First-principles data

- amorphous SiO2 with 4.1 OH/nm², reaction O-[C4H12NSi]* + HfCp2Me2 → O-Hf(C5H5)2Me* + [C4H12NSi]Me (HfCp2Me2 = bis(cyclopentadienyl)dimethylhafnium) at a full inhibitor layer of bis(dimethylamino)dimethylsilane (bound by SiMe2(NMe2)2 + H* → SiC4H12N* + C2H7N; 2.1 per nm²), less one molecule per cell,, 1.45 nm² cell, gas at 10 Pa: transition-state theory on HSE06-D3(BJ)//r²SCAN+rVV10 (remark: not checked against measurements; a higher saddle may lie on the way; from a constrained structure, not a true saddle; one patch of a glass that a learned potential made; the reference layer relaxed to a lower form; the slab has a lower form; with estimated vibrations) log10 of the net rate per site in s⁻¹, ignoring competing reactions (150 °C) -28.2, log10 of the net rate per site in s⁻¹, ignoring competing reactions (250 °C) -23.2, log10 of the net rate per site in s⁻¹, ignoring competing reactions (350 °C) -19.7
- a-Si3N4 surface bearing 4.3 NH2 groups and 4.3 NH groups per nm², reaction N-[C2H6ClSi]* + MoO2Cl2 → N-MoOCl2(O[C2H6ClSi])* at a full inhibitor layer of dichlorodimethylsilane (bound by SiMe2Cl2 + H* → SiC2H6Cl* + HCl; 2.6 per nm²), less one molecule per cell,, 1.16 nm² cell, gas at 10 Pa: transition-state theory on r²SCAN+rVV10 (remark: not checked against measurements; its edge-sharing tetrahedra may be unusually reactive; one patch of a glass that a learned potential made; the slab has a lower form; with estimated vibrations) log10 of the net rate per site in s⁻¹, ignoring competing reactions (250 °C) -14.1, log10 of the net rate per site in s⁻¹, ignoring competing reactions (400 °C) -11.0, log10 of the net rate per site in s⁻¹, ignoring competing reactions (550 °C) -9.5
- clean (0001) surface of ruthenium, reaction Ti(NMe2)4 → C8H23N4Ti* + H* (by C-H scission; Ti(NMe2)4 = tetrakis(dimethylamido)titanium) at a full inhibitor layer of acetylacetone (enol) (bound by Hacac → C5H7O2* + ½ H2; 2.5 per nm²), less one molecule per cell,, 1.57 nm² cell, gas at 10 Pa: transition-state theory on r²SCAN+rVV10 (remark: not checked against measurements; assumes that the H is carried off; with estimated vibrations) log10 of the net rate per site in s⁻¹, ignoring competing reactions (150 °C) 0.2, log10 of the net rate per site in s⁻¹, ignoring competing reactions (250 °C) -1.1, log10 of the net rate per site in s⁻¹, ignoring competing reactions (350 °C) -2.0
- amorphous Al2O3 with 7.2 OH/nm², reaction O-H* + Hf(NMe2)4 → O-Hf(NMe2)3* + HNMe2 (Hf(NMe2)4 = tetrakis(dimethylamido)hafnium) at a full inhibitor layer of acetylacetone (enol) (bound by Hacac + OH* → C5H7O2* + H2O; 3.6 per nm²), 1.11 nm² cell, gas at 10 Pa: transition-state theory on HSE06-D3(BJ)//r²SCAN+rVV10 (remark: not checked against measurements; from a constrained structure, not a true saddle; one patch of a glass that a learned potential made; the slab has a lower form; with estimated vibrations) log10 of the net rate per site in s⁻¹, ignoring competing reactions (150 °C) -22.1, log10 of the net rate per site in s⁻¹, ignoring competing reactions (250 °C) -18.9, log10 of the net rate per site in s⁻¹, ignoring competing reactions (350 °C) -16.7